Calculations on the reaction SiHCl* → Si* + HCl(g) (elimination from an adsorbed fragment; the group's Cl leaves with one of its own H atoms) bridging the two atoms of one dimer (Si and Si) on (001)-(2×1) surface of Si, clean away from the reaction site (lateral cell area of 2.36 nm²) with r²SCAN+rVV10 (remark: not checked against measurements; its electronic state is in doubt; the path was followed in a higher electronic state; the products lie above the transition state; the saddle covers only part of the step) yield an activation barrier of 0.84 eV.

With optB88-vdW//r²SCAN+rVV10, we obtain for the reaction O-H* + Si(OH)(OtBu)3 → O-Si(OH)(OtBu)2* + tBuOH (Si(OH)(OtBu)3 = tris(tert-butoxy)(hydroxy)silane) on methylated amorphous SiO2 (a model of SiOCH), with 2.8 Si-CH3 and 1.4 OH per nm² (1.45 nm² cell) (remark: r2SCAN+rVV10 missed its lab check on barriers; one patch of a glass that a learned potential made; the slab may have a lower form) an activation energy Ea referenced to the adsorbed state of 1.12 eV and a transition-state energy relative to the separated reactants of -0.24 eV.

Calculations on the reaction SiH4(g) → SiH3* + H* (dissociative adsorption) at the two atoms of one dimer (bare Si and bare Si) on clean 2×1 surface of pseudomorphic Si0.5Ge0.5(001) with the Si in-plane lattice parameter (in-plane strain −2.0%) (lateral cell area of 2.36 nm²) with HSE06-D3(BJ)//r²SCAN+rVV10 (remark: r2SCAN+rVV10 missed its lab check on barriers; one random arrangement of the alloy) yield an Ea (relative to the adsorbed state) of 0.50 eV, a transition-state energy relative to the separated reactants of -0.14 eV, an activation energy of the reverse reaction of 2.09 eV and a ΔE‡_overall, largest rise from any state to a subsequent one of 0.50 eV.

Calculations on the reaction Mo(MeCp)(CO)2(NO) → Mo(MeCp)(CO)(NO)* + CO (Mo(MeCp)(CO)2(NO) = dicarbonyl(methylcyclopentadienyl)(nitrosyl)molybdenum) on (0001) surface of β-Si3N4 with 6.0 OH and 6.0 NH groups per square nanometre (slab cell with a surface area of 1.50 nm²) with r²SCAN+rVV10 (remark: this method missed its lab check on barriers; a lower path may exist; the slab has a lower form) yield an activation energy Ea referenced to the adsorbed state of 1.64 eV and a transition-state energy relative to the separated reactants of 0.82 eV.

With optB88-vdW//r²SCAN+rVV10, we obtain for the reaction InCp → C5H4In* + H* (by C-H scission, on the surface's metal atoms; InCp = (cyclopentadienyl)indium) on clean TiN(100) surface (slab cell with a surface area of 1.16 nm²) (remark: r2SCAN+rVV10 missed its lab check on barriers; its electronic state is in doubt) an activation energy Ea referenced to the adsorbed state of 1.65 eV and a transition-state energy relative to the separated reactants of 0.86 eV.